A Re interstitial defect (Re_i) in Si (charge 0, spin 1/2, about D2 symmetry, nucleus: Si with 4 Si at 2.35 to 2.36 Å, 4.5 Å from the atom with the most spin, mean of 4 alike, the lower in isotropic coupling's size of 2 such) was studied in DFT-HSE06 (remark: sensitive to the k-mesh; the isotropic part lacks core polarization), where its principal ²⁹Si hyperfine value (smallest in size) equals -11.1 MHz, its principal ²⁹Si hyperfine value (middle in size) equals -11.8 MHz and its principal ²⁹Si hyperfine value (largest in size) equals -12.9 MHz.